DFT (LDA) gives the Pb3SnSe2Te2(010) surface (Cm, monoclinic) (8.8 Å film) an E_vac − E_VBM of 4.9 eV.
DFT-r2SCAN predicts that the Fr2RbLuF6(110) surface (Fm-3m, cubic) (10.2 Å film) has an E_vac − E_VBM of 6.5 eV.
DFT (LDA) predicts that the (100) surface of Cd3Hg2S3Se2 (C2) (18.8 Å film) has an E_vac − E_VBM of 5.9 eV.
DFT-HSE06 predicts that the (001) surface of Sc4CSn2 (I4/mmm) (14.8 Å film) has an E_vac − E_VBM of 3.8 eV.
TASK gives the (11-20) surface of Zn3S2Te (P3m1) (7.9 Å film) an E_vac − E_VBM of 5.8 eV.
DFT-r2SCAN predicts that the (10-10) surface of RbBS2 (R-3c) (7.6 Å film) has an E_vac − E_VBM of 4.8 eV.
DFT-PBEsol predicts that the MgCd2O3(010) surface (Cc, monoclinic) (15.6 Å film) has an E_vac − E_VBM of 5.7 eV.
DFT-PBEsol gives the (110) surface of TiNbO4 (I41md) (9.4 Å film) an E_vac − E_VBM of 4.8 eV.
DFT-HSE06 predicts that the Li2TeS3(001) surface (P2_1/c, monoclinic) (7.7 Å film) has an E_vac − E_VBM of 6.1 eV.
DFT-HSE06 predicts that the Ag3AuS2(010) surface (Ibam, orthorhombic) (6.3 Å film) has an E_vac − E_VBM of 5.5 eV.
DFT-r2SCAN gives the BaCaPb(001) surface (Pnma, orthorhombic) (9.6 Å film) an E_vac − E_VBM of 2.4 eV.
DFT-HSE06 predicts that a two-dimensional (2D) nanosheet of Ca2MnI6 has an E_vac − E_VBM of 7.1 eV.
MS-PBEl predicts that a sheet of Sb2Te5 (C2/m) (3 layers) has an E_vac − E_VBM of 4.9 eV.
HISS gives the YBiO4(001) surface (P2/c, monoclinic) (8.2 Å film) an E_vac − E_VBM of 9.0 eV.
DFT-PBEsol predicts that the zirconium ditelluride(010) surface (C2/m, monoclinic) (3.9 Å film) has an E_vac − E_VBM of 5.1 eV.
r²SCAN+rVV10 predicts that the FeBi2HfO6(010) surface (P2_1/c, monoclinic) (9.0 Å film) has an E_vac − E_VBM of 4.4 eV.
DFT (LDA) gives the Zn3SSeTe(100) surface (Imm2, orthorhombic) (4.0 Å film) an E_vac − E_VBM of 5.5 eV.
DFT-PBEsol predicts that a (110) film of Ba2AuP (about 8 Å thick (on the ordered crystal's own axes), with Sb for the outermost P) has an E_vac − E_VBM of 3.1 eV.
DFT-r2SCAN gives a silicon substitutional on arsenic (site 2 of 2) in a sheet of arsenic trioxide (1 in 8) (remark: doubtful) an E_vac − E_VBM of 5.1 eV.
DFT-r2SCAN predicts that the GaB4As5(100) surface (Imm2, orthorhombic) (3.5 Å film) has an E_vac − E_VBM of 5.6 eV.
DFT-r2SCAN predicts that the Cs2PdTe2(100) surface (Immm, orthorhombic) (8.1 Å film) has an E_vac − E_VBM of 2.6 eV.
MS1 gives the tin sesquiselenide(001) surface (Pnma, orthorhombic) (14.3 Å film) an E_vac − E_VBM of 5.2 eV.
DFT-HSE06 gives the Li2HgHF6(100) surface (C2/m, monoclinic) (11.2 Å film) an E_vac − E_VBM of 8.2 eV.
rVV10 gives a two-dimensional (2D) nanosheet of Ge2SnF8 (C2/m, monoclinic) (2 layers) an E_vac − E_VBM of 7.4 eV.